Compound; Symmetry; Case; Theory; Remark; Result
a free-standing (101) film of 6 cation layers cut from tetragonal (P42/nmc) HfO2; -; indexed on a 3.6 × 3.6 × 5.2 Å cell, with 2 H2O taken up on each face, doped with 1 Ti for Hf per 45 Å² cell, dopants in the outermost cation layer at the face with the lower vacuum level before doping; one-shot HSE06 on r2SCAN+rVV10 orbitals and geometries; "not checked against measurements; includes the doped film's leaving its phase"; solution energy relative to rutile TiO2 and monoclinic HfO2 -0.490 eV per Ti
dissociation of adsorbed SiH2I2 into adsorbed SiHI2 and adsorbed H on Si-terminated MnP-type RhSi(011) (axes b < a < c) precovered with 12.6 Si atoms/nm²; -; surface cell area 1.58 nm²; harmonic transition-state theory on rev-vdW-DF2; "this method missed its lab check on clean surfaces' barriers; the search may have missed a lower arrangement of the layer"; "log₁₀ of the forward rate constant kf (s⁻¹) at 200 °C 9.8; log₁₀ of the forward rate constant kf (s⁻¹) at 300 °C 10.3; log₁₀ of the forward rate constant kf (s⁻¹) at 400 °C 10.6; log10 of the reverse rate constant in s⁻¹ at 300 °C, per site at unit coverages 3.6; log10 of the reaction probability per gas-surface collision at 300 °C -1.2"
La substituting for Si close to the interface of SiO2 with the polar 4H-SiC surfaces; -; 3.0 Å into the amorphous SiO2 from interface 2, the C face, (000-1), of 4H-SiC against SiO2, at a site bonded to 1 C + 3 O; HISS; "one site in one model; includes a wider rearrangement of the stack; not converged with the cell's size; the same calculation in HSE06 missed its lab check"; Fermi level above the 4H-SiC VBM at which charge states +1 and -1 have equal formation energy 2.36 eV
the reaction O2* → 2 O* on Ru(10-15) precovered with 0.6 cymene per nm²; -; 1.69 nm² cell, cymene: p-cymene; r2SCAN+rVV10//rev-vdW-DF2; "the same calculation in rev-vdW-DF2 missed its lab check on clean surfaces' barriers; the search may have missed a lower arrangement of the layer; any barrier to entering the layer is left out"; ETS − E(gas-phase reactant) -2.71 eV
α-quartz germanium(IV) oxide; -; Al–N defect pair (Al_Ge–N_O), charge +1, spin 1/2, about C1 symmetry, nucleus: Al with 3 O at 1.68 to 1.89 Å and 1 N at 1.94 Å, part of the defect, 1.94 Å from the atom with the most spin; PBEsol on HSE06 geometries; the isotropic part lacks core polarization; "²⁷Al Fermi contact coupling A_iso -15.2 MHz; ²⁷Al dipolar hyperfine coupling b (A∥ = a_iso + 2b) 1.72 MHz"
BN; F-43m; Mg on B's site next to interstitial H, charge -1, spin 1/2, about C3v symmetry, nucleus: N with 4 B at 1.56 to 1.59 Å, 3.14 Å from the atom with the most spin, mean of 3 alike; DD-PBE0 on HSE06 geometries; this charge is never the stable one; "a_iso(¹⁴N) 6.70 MHz; ¹⁴N dipolar HFCC A_dip (A∥ = A_iso + 2A_dip) 0.21 MHz; site spin magnetisation (Voronoi-cell integration) 0.003 electrons"
α-tin(II) oxide; P4/nmm, no. 129; H–H defect pair (H_i–H_i), charge +2, C1 symmetry, local vibrational mode: the 4th highest of 6, a bend or wag of H across its bond to O; r²SCAN; the structure may be metastable in r2SCAN; "isotope shift of the harmonic frequency on replacing both H atoms of the defect with D -278.7 1/cm; H/D wavenumber ratio in the harmonic approximation on deuteration of both of the defect's hydrogen atoms 1.380; Δω_harm (¹⁶O → ¹⁸O at an O site 0.98 Å from the defect H) -1.9 1/cm"
aqueous cleavage of the Si-C bond of Si(OH)2F-CH2SiH3 (a cluster model of SiC or SiCO) by two HF molecules; -; reactants plus 3 explicit H2O, preformed etchant complex conc. 1 M, associative mechanism; LC-ωPBE-D3(BJ)/SMD//B3LYP-D4; "this method missed its lab check; B3LYP-D4 and ωB97M-V disagree, so the saddle may be misplaced"; "largest free energy barrier at 25 °C measured from the reactants or any preceding minimum 144.7 kJ/mol; common logarithm of the transition-state theory (TST) rate per bond per second with 1 molar pre-associated etchant at 25 °C -12.6"
initially clean W(110) surface with Cl at a coverage of 4.7 × 10¹⁴ cm⁻²; -; recoil ejection of W from the surface, outward normal recoil of W (10 W-W, 2 W-Cl surface bonds, depth 1.83 Å below the top atom), cell area 0.85 nm², 0 K; r2SCAN molecular dynamics; "not checked against measurements; the free atom's calculated spin isn't the real one's"; estimated residual outward kinetic energy of W after escape, for a recoil energy of 13.31 eV 0.49 eV
hafnium zirconate (HfZrO4); Pc, no. 7; Y–vacancy defect pair (Y_Hf–Va_O), polar orthorhombic phase, Hf and Zr in alternate (001) planes, charge 0, spin 1/2, on the O site with 2 Hf and 1 Zr at a mean 2.11 Å, about C1 symmetry, nucleus: O with 1 Hf at 2.00 Å, 1 Zr at 2.12 Å and 1 Y at 2.24 Å, 3.17 Å from the atom with the most spin; HSE; -; p-projected spin magnetization within the atom's PAW sphere 0.008 electrons
F-terminated amorphous HfO2 (6.7 F nm⁻²); -; "N atom (bonded to 2 C and Hf, and to Hf of the surface; one of 2 alike) of intact adsorbed HfCp(NMe2)3, adsorbate coverage of 0.84 per nm²"; PBEsol ΔSCF on r2SCAN+rVV10 geometries; "its lab check passed, but had no case like this; one small patch, and a learned potential made the glass; the surface is metastable, as it has a lower form"; N 1s binding energy (referenced to the vacuum level of the adsorbate-free surface, calibrated to one measured line) 404.02 eV
α-cristobalite SiO2(101) surface with 4.9 single silanol groups per nm²; -; "band of the bend of OH bonded to Si (mixed with the Si-O stretch of OH bonded to Si; motion of the slab's own bonds; one mode per cell) at the reacting site before the step O-H* + Ir(MeCp)(chd) → O-Ir(chd)* + MeCpH (chd = 1,3-cyclohexadiene), cell area 1.6 nm²"; r2SCAN+rVV10; -; proportion of the band due to the named motion 60 %